DFT results

Crystal & Space group & Case & Method & Remark & Result \\
\hline
reaction Ni(O)H(g) + e⁻ → NiH⁺(g) + O(g) + 2e⁻ & - & - & B2GP-PLYP-D3(BJ)//ωB97X-D3(BJ) & not checked against measurements; a ground state's spin is unsure & thermochemical reaction threshold ΔE(0 K) 11.26 eV \\
bare RuAl(110) & - & surface Al atom (bonded to 6 Ru and 3 Al, and to 2 C and Cr of the adsorbate; 0.1 Å below the adsorbate-free surface's top heavy atom) beside reacted Cr(CO)6 (split into C5CrO5 (on Al and Ru) and CO (on Al and Ru)), coverage 1.00 per nm² & RPBE ΔSCF on r2SCAN+rVV10 geometries & its lab check passed, but had no case like this; its calibration, in a metal, may not carry over; other products may be lower & E$_B$(Al 2p3/2) (E$_F$ = 0, calibrated to one experimental line) 72.35 eV \\
Cu2O(100) with 5.6 bridging OH per nm² (a model of copper's native oxide), carrying the product of Ru(EtCp)2 → C14H17Ru* + H* (by C-H scission, and then H2O leaves to the gas, taking the surface's OH with it) & - & H2 adsorbed, 1.43 nm² cell, gas at 10 Pa & transition-state theory on HSE06-D3(BJ)//r2SCAN+rVV10 & not checked against measurements; the precursor's own reaction is doubtful; the reference surface relaxed to a lower form & log₁₀ of the equilibrium fractional surface coverage of the undissociated molecule at 250 °C, reactions excluded -7.6 \\
Co(0001) with one in four surface atoms substituted by Ru & - & - & RPBE & the added element's arrangement is assumed & ε$_d$ − E$_F$ of surface-layer Co -1.37 eV; ε$_d$ − E$_F$ of surface-layer Ru -1.28 eV \\
interstitial H in amorphous In-Ga-Zn oxide (In:Ga:Zn = 3:1:2) & - & mean over sites & hybrid DFT (HSE06) & a learned potential made the glass; not checked against measurements; the RPA puts such levels lower in energy & level depth E$_C$ − ε(+1/-1) with charge -1 limited to the hydride form -1.12 eV \\
gas-phase reaction ZrCl3(OtBu) → ZrCl3(OH) + Me2C=CH2 & - & - & PBE0-D3(BJ) & - & size of the imaginary frequency along the reaction coordinate at the transition state 583 1/cm; length of the C-H bond being cleaved at the first-order saddle point 1.161 Å; length of the O-C bond being cleaved at the first-order saddle point 2.524 Å; internuclear distance of the partially formed O-H bond in the activated complex 1.699 Å \\
CC(C)O* dissociation into CCO* and C* on Ru(10$\bar{1}$5) & - & - & harmonic transition-state theory on r2SCAN+rVV10//rev-vdW-DF2 & the same calculation in rev-vdW-DF2 missed its lab check on barriers & log10 of the forward rate constant in s⁻¹ at 200 °C 5.1; log10 of the forward rate constant in s⁻¹ at 300 °C 6.6; log10 of the forward rate constant in s⁻¹ at 400 °C 7.7; log10(k$_{rev}$/s⁻¹) at 300 °C, per site at unit coverages -0.4 \\
aqueous-phase scission of the silicon–tin bond in Si(OH)$_3$-SnH$_3$ (a molecular model for SiGeSn) by the OH⁻ ion & - & 3 further explicit waters, etchant at 1 mol/L, associative path & r2SCAN-D4/SMD//B3LYP-D4 & this method missed its lab check & ΔG$_{RC}$ relative to isolated reactants (T = 25 °C) -22.8 kJ mol⁻¹; G$_{rel}$ of the Si–O bond-forming, H-transfer transition state TS1 (25 °C, zero at separated reactants) 30.7 kJ mol⁻¹; free-energy difference at 25 °C (first intermediate, an adduct, minus separated reactants) 6.0 kJ mol⁻¹; relative free energy of TS2 at 25 °C (Si-Sn cleavage, separated reactants taken as zero) 21.3 kJ mol⁻¹; G$_{rel}$ of intermediate 2 after bond scission and attachment of a new group to the center (25 °C, reference: separated reactants) -92.3 kJ mol⁻¹; ΔG(TS3, H transfer) vs. separated reactants at 25 °C -50.4 kJ mol⁻¹ \\
gas-phase protolysis MoH2Cp2 + CH3OH → MoH(CH3O)Cp2 + H2 & - & - & PBE0-D3(BJ)//ωB97X-D3(BJ) & the same calculation in ωB97M-V missed its lab check on transition metals' reaction enthalpies & reaction enthalpy ΔH$_r$ (298 K) 33.9 kJ mol⁻¹ \\
Cu & #225 & impurity-diffusion jump of one indium atom into a neighboring copper vacancy, 2.53 Å jump with fractional vector 0, 0.5, 0.5 & DFT (r2SCAN) & not checked against measurements & energy barrier E$_b$ 0.39 eV \\
TiO$_2$:Sc (rutile, 2 Sc_Ti + 1 V_O in 8 f.u.) & - & lowest arrangement found, (110) film clamped to the lattice of MoO2, space group Cm, the ideal rutile cell's axes a ≤ b, single domain at 0 K and fixed strain & DFT (PBEsol) & the same calculation in r2SCAN+rVV10 missed its lab check; for one orientation of the dopants; r2SCAN+rVV10 missed a lab check of how strain shifts anatase's soft mode; undoped rutile TiO2 comes out much too soft & field-induced polarization perpendicular to the film at 1 MV/cm, for the softer field polarity 0.81 μC/cm2; out-of-plane W$_{st}$ at 1 MV/cm (softer field polarity) 0.41 J/cm³ \\
Mn–Fe pair (neutral atoms, isolated) & - & lowest electronic state found, relative to the separate atoms & scalar-relativistic LDA & not checked against measurements & interaction energy ΔE$_{int}$ at 0.5 Å 1081.7 eV; interaction energy ΔE$_{int}$ at 0.6 Å 542.8 eV; interaction energy ΔE$_{int}$ at 0.7 Å 289.5 eV; interaction energy ΔE$_{int}$ at 0.8 Å 162.0 eV; interaction energy ΔE$_{int}$ at 0.9 Å 91.45 eV; interaction energy ΔE$_{int}$ at 1 Å 50.26 eV \\
ScF$_3$(100) at its fivefold site & - & reaction Sc* + 3 F* + PMe3(g) → Sc vacancy + ScF3(PMe3)(g) at a top Sc atom (originally bonded to 5 F), 1.62 nm² cell & RPBE//r2SCAN+rVV10 & not checked against measurements; the vacancy's form may be peculiar to r2SCAN+rVV10 & ΔE$_{rxn}$ per atom removed (overall reaction) 3.57 eV \\
gas-phase reaction [LaCl3]2 → 2 LaCl3 & - & - & a collision-limit estimate on ωB97M-V//PBE0-D3(BJ) & not checked against measurements & log₁₀ of the upper-bound high-pressure-limit rate coefficient in s⁻¹ at 200 °C -2.4; log₁₀ of the upper-bound high-pressure-limit rate coefficient in s⁻¹ at 300 °C 1.4; log₁₀ of the upper-bound high-pressure-limit rate coefficient in s⁻¹ at 400 °C 4.1 \\
interstitially incorporated Ba in amorphous SiO$_2$ & - & Fermi level at mid-gap & PBEsol on r2SCAN geometries & not checked against measurements; a learned potential made the glass & thermodynamically stable charge state 2 e \\
interstitially incorporated Rh in amorphous Si$_3$N$_4$ & - & mean over cells' lowest sites & r2SCAN+rVV10 on r2SCAN geometries & not checked against measurements; a learned potential made the glass; the guest binds to a flaw of the glass in some cells & charge-state transition level (+/2+) referenced to the VBM 0.11 eV; charge-state transition level (0/+) referenced to the VBM 1.29 eV; charge-state transition level (−/0) referenced to the VBM 1.55 eV \\
Zr$_2$Ni$_3$Si$_4$ & #64 & r2SCAN structure, axes a < c < b & DFT (PBEsol) & - & ρλ along the a axis at constant λ 15.0 ×10⁻¹⁶ Ω m²; (ρ₀λ)_b, constant mean free path 35.5 ×10⁻¹⁶ Ω m²; (ρ₀λ)_c, constant mean free path 19.7 ×10⁻¹⁶ Ω m²; ρλ product (constant mean free path, from the direction-averaged conductivity) 20.6 ×10⁻¹⁶ Ω m² \\
fragmentation of gas-phase NiCl$_2$(AsH$_3$)⁺ to AsH$_3$⁺ and neutral NiCl$_2$ & - & - & ωB97M-V//ωB97X-D3(BJ) & not checked against measurements & D(0 K) 1.02 eV \\
amorphous Ga-Zn oxide (Ga:Zn = 1:2) & - & O atom (bonded to 1 Ga and 3 Zn; 3.17 Å from the defect) at interstitial H (charge +1; as a hydroxyl; nearest metals Ga at 2.4 Å, Zn at 2.5 Å, Zn at 2.5 Å, Zn at 2.6 Å and Zn at 2.8 Å) & HSE06 on r2SCAN geometries & such values missed their lab check; a learned potential made the glass; includes a lasting rearrangement of the glass & ¹⁷O C_Q 1.68 MHz \\
amorphous ternary oxide containing indium and zinc in a mole ratio of 1 to 1 & - & O atom (bonded to 1 In and 2 Zn; 3.06 Å from the defect) at an O vacancy holding one H (charge +1; as H on metal; the missing O was bonded to 2 In and 1 Zn; nearest metals In at 2.0 Å, Zn at 2.1 Å, In at 2.2 Å, In at 3.1 Å and Zn at 3.7 Å) & DFT (r2SCAN) & such values missed their lab check; a learned potential made the glass & ¹⁷O C_Q 4.70 MHz; η$_Q$ 0.27 \\
V_O with added N near the a-Al$_2$O$_3$/a-InGaZnO$_4$ interface & - & 0.2 Å into the amorphous InGaZnO4 from interface 1 & hybrid DFT (HSE06) & one site in one model; a lower structure may be missing; includes a wider rearrangement of the stack; not checked against measurements & dissociation energy for release of a free N atom, defect charge q = +2 in both initial and final states 2.94 eV; detachment energy of nitrogen as a free atom when the Fermi level lies at the valence band edge of amorphous InGaZnO$_4$ 6.61 eV; binding energy E$_b$ referenced to an isolated N atom, positive for a bound state, for the Fermi level at the middle of the amorphous InGaZnO$_4$ band gap 3.98 eV \\
gaseous Sn(O)Me2⁺ & - & doublet, cation of: dimethyloxotin & ωB97X-D3(BJ) & the ion is at best metastable & zero-point energy E$_{ZP}$ 2.032 eV \\
amorphous InGaZnO4 of low density (5.53 g/cm³) & - & O atom (bonded to 1 In, 1 Ga and 1 Zn; 3.24 Å from the defect) at an O vacancy (charge 0; the missing O was bonded to 2 In and 2 Zn; nearest metals In at 1.6 Å, In at 1.9 Å, Zn at 2.4 Å, Zn at 3.1 Å and Ga at 3.6 Å) & LAK on r2SCAN geometries & such values missed their lab check; a learned potential made the glass; the sign means little, as η is near 1 & ¹⁷O C_Q -3.57 MHz \\
aqueous cleavage of the Si-O bond of SiF3-OSO2OH (a cluster model of SiO2 in sulfuric acid) by HF & - & 3 further explicit waters, etchant at 1 mol/L, associative path & PBE0-D3(BJ)/SMD//B3LYP-D4 & this method missed its lab check; the change with temperature is unreliable & log₁₀(k$_{TST}$/s⁻¹) per bond (80 °C, [etchant] = 1 M) 9.3 \\
amorphous In-Ga-Zn oxide (In:Ga:Zn = 4:2:3) & - & Zn atom (bonded to 5 O; 3.73 Å from the defect) at interstitial H (charge +1; as a hydroxyl; nearest metals Zn at 2.3 Å, In at 2.6 Å, In at 2.6 Å, Zn at 2.6 Å and In at 3.0 Å) & HSE06 on r2SCAN geometries & such values missed their lab check; a learned potential made the glass; the structure isn't a minimum in HSE06; includes a lasting rearrangement of the glass & C_Q(⁶⁷Zn) -14.5 MHz \\
the reaction COOH* → COH* + O* on Rh(211) & - & - & RPBE//rev-vdW-DF2 & - & reaction barrier measured from the adsorbed reactant 1.80 eV \\
CN adlayer on the Si-terminated IrSi(011) surface (axes b < a < c) & - & 1.57 nm² cell & rev-vdW-DF2 & - & Φ at 0.6 adsorbates per nm² 5.05 eV; mean Bader charge per adsorbate at 0.6 per nm² -0.81 e; Φ at 2.5 adsorbates per nm² 5.37 eV; mean Bader charge per adsorbate at 2.5 per nm² -0.80 e; Φ at 5.1 adsorbates per nm² 5.59 eV; mean Bader charge per adsorbate at 5.1 per nm² -0.78 e \\
a-HfO$_2$ slab with 6.7 surface OH per nm² & - & reaction [CH3S]* + Hf(NMe2)4 → NMe2* + [CH3S]Hf(NMe2)3 (Hf(NMe2)4 = tetrakis(dimethylamido)hafnium) at a full inhibitor layer of methanethiol (bound by MeSH + OH* → CH3S* + H2O; 3.3 per nm²), less one molecule per cell,, 1.19 nm² cell & r2SCAN+rVV10 & not checked against measurements; in the adsorbed product the ligand only bridges to the surface; one patch of a glass that a learned potential made & ΔE$_r$ for forming the adsorbed products from the non-interacting reactants -1.07 eV \\
Cl–Sb pair (neutral atoms, isolated) & - & lowest electronic state found, spin-unrestricted & scalar-relativistic r2SCAN & - & ⟨S**2⟩ at r = 0.6 Å 2.02; ⟨S**2⟩ at r = 0.7 Å 2.01; ⟨S**2⟩ at r = 0.8 Å 2.01; ⟨S**2⟩ at r = 0.9 Å 2.01; ⟨S**2⟩ at r = 1 Å 2.01; ⟨S**2⟩ at r = 1.1 Å 2.01 \\
Mg–Ta pair (neutral atoms, isolated) & - & lowest electronic state found, spin-unrestricted & scalar-relativistic r2SCAN & - & ⟨S**2⟩ at r = 1.2 Å 8.77; ⟨S**2⟩ at r = 1.3 Å 8.77; ⟨S**2⟩ at r = 1.4 Å 0.86; ⟨S**2⟩ at r = 1.5 Å 0.88; ⟨S**2⟩ at r = 1.6 Å 0.90; ⟨S**2⟩ at r = 1.8 Å 9.05 \\
a bilayer of PtSSe (S-Pt-Se from the bottom) on H-MoTe2 in AbA CbA stacking & - & sites lettered from the bottom, anions in capitals, strained to a common lattice & HSE06 on r2SCAN+rVV10 geometries & not checked against measurements & valence band maximum at the K point with respect to the top-surface vacuum level -4.777 eV; proportion of the valence-band-edge state localised in layer 1 from the bottom 98 %; proportion of the valence-band-edge state localised in layer 2 from the bottom 2 %; E$_C$ − E$_{vac}$,top at 0.77 of the Γ→K path -3.882 eV; CBM weight on layer 1 from the bottom 8 %; CBM weight on layer 2 from the bottom 92 % \\
Si(100)-2×1 fully covered by F-Si-Si-F dimers & - & one impact of a neutral 25 eV Ar atom, incident along the normal, on a line that passes 1.28 Å from F 1.5 Å above the top and 1.26 Å from Si at the top, slab at 0 K, at the moment of the greatest force on the projectile & r2SCAN molecular dynamics & one trajectory, not a mean & total force on the impinging particle 15.0 eV/Å; distance between the projectile and the nearest F atom 1.77 Å; projectile depth below the topmost host atom (negative if above) -2.42 Å; projectile kinetic energy E$_k$ 19.00 eV \\